Calculated properties

Mg3GeO4 [No. 8] / rev-vdW-DF2 / theoretical band-gap energy: 2.09 eV